Formula	Symmetry	Case	Method	Result
AlGaIn₆N₈	P3m1	-	r2SCAN meta-GGA	cell length a 6.886 Å; c-axis lattice parameter 5.578 Å
Bi₂O₂Se (001)	C2/c	slab thickness = 5.7 Å	r2SCAN meta-GGA	calculated minimum vertical band gap 2.563 eV